Computed values

With GGA-PBEsol, we obtain for P on an Al site at the Σ3 (112)[11̄0] symmetric tilt grain boundary of L1_2-ordered Al₃Sc (1 solute atom per 1.64 nm²) (remark: not checked against measurements) an energy change on moving the solute from a substitutional site in bulk Al₃Sc to the most stable segregation site of -1.10 eV.